Formula; Case; Theory; Remark; Result
W(CO)₆ + chlorinated monoclinic HfO₂(-111) system with 2.3 terminal and 6.9 bridging Cl per nm²; coverage 0.76 per nm², intact; r2SCAN+rVV10 in VASP; not checked against measurements; E_slab+ads − E_slab − E_ads,free -0.50 eV
PCl₃ on Si(100)-(2×1) with each dimer atom capped by a single Cl; coverage 0.85 per nm², intact; HSE06-D3//r2SCAN+rVV10; not checked against measurements; E_slab+ads − E_slab − E_ads,free -0.37 eV
ZrCp(NMe2)3 adsorbed on α-cristobalite SiO2(101) with 4.9 Si-CH3 per nm²; coverage 0.61 per nm², intact; r2SCAN+rVV10; not checked against measurements; E_slab+ads − E_slab − E_ads,free -0.62 eV
AlMe3 adsorbed on TiN(111), with a full layer of F in the places of the next N; coverage 1.08 per nm², intact; vdW-DF2; "not checked against measurements; an idealized termination; counts from the monomer, though the vapour can be largely dimers"; E_slab+ads − E_slab − E_ads,free -0.48 eV
Hf(NMe2)4* on bare Ru(0001); coverage 0.99 per nm², intact; vdW-DF2; the same calculation in r2SCAN+rVV10 missed its lab check; E_slab+ads − E_slab − E_ads,free -1.82 eV
C₂H₄ adsorbed on I-precovered Ir(111) with 3.9 I atoms per nm²; 1.03 nm² cell; rev-vdW-DF2; this method missed its lab check on clean surfaces; "chemisorption or physisorption energy (negative if bound) -1.21 eV; E_ads − E_ads(clean surface), positive if weaker 0.18 eV"
W((CH3)3CN)2(N(CH3)2)2 adsorbed on W(110); -; rev-vdW-DF2; this method missed its lab check; "chemisorption or physisorption energy (negative if bound) -4.58 eV; formation energy relative to W(s), CH₄(g), NH₃(g) and H₂(g) 5.52 eV"
Pt(MeCp)Me3 adsorbed on Si0.5Ge0.5(100)-(2×1), with one H on each dimer atom; coverage 0.82 per nm², intact; r2SCAN+rVV10; "not checked against measurements; one random arrangement of the alloy"; E_slab+ads − E_slab − E_ads,free -0.53 eV
HF adsorbed on chlorinated α-Al2O3(0001), with 5.1 terminal Cl and 5.1 bridging OH per nm²; coverage 0.73 per nm², intact; RPBE-D3//r2SCAN+rVV10; not checked against measurements; E_slab+ads − E_slab − E_ads,free -0.33 eV
AlH3(NMe3) adsorbed on bare NiAl(110); coverage 1.08 per nm², intact; r2SCAN+rVV10; this method missed its lab check; E_slab+ads − E_slab − E_ads,free -2.31 eV
CO₂ adsorbate on the Si termination of hexagonal MoSi₂(10-11); -; rev-vdW-DF2; this method missed its lab check; "chemisorption or physisorption energy (negative if bound) -0.63 eV; energy of formation from H₂O(g), CH₄(g) and H₂(g) 1.35 eV"
MoO2 adsorbed on Mo(321) precovered with 16.2 Si per nm²; 1.11 nm² cell; RPBE//rev-vdW-DF2; "the same calculation in rev-vdW-DF2 missed its lab check on clean surfaces; the surface itself rearranges"; "chemisorption or physisorption energy (negative if bound) -4.70 eV; E_ads − E_ads(clean surface), positive if weaker 1.49 eV"
SiCl4 adsorbed on Ge(111), with one H on each top Ge atom; coverage 0.80 per nm², intact; RPBE-D3//r2SCAN+rVV10; not checked against measurements; E_slab+ads − E_slab − E_ads,free -0.29 eV
AlMe3 adsorbed on β-Si3N4(0001) with 6.0 Cl and 6.0 NH per nm²; coverage 0.67 per nm², intact; ωB97M-V//r2SCAN+rVV10; "not checked against measurements; counts from the monomer, though the vapour can be largely dimers; at best metastable, as a reacted form is lower in r2SCAN+rVV10"; E_slab+ads − E_slab − E_ads,free -0.42 eV
Al(CH₃CH(CH₂)CH₃)Cl₂ on the Al/Co-terminated CoAl(110) surface; -; optB88-vdW//rev-vdW-DF2; "the same calculation in rev-vdW-DF2 missed its lab check; some starts fell apart, so it may be short-lived"; "chemisorption or physisorption energy (negative if bound) -2.06 eV; formation energy relative to Al(s), CH₄(g), HCl(g) and H₂(g) -1.92 eV"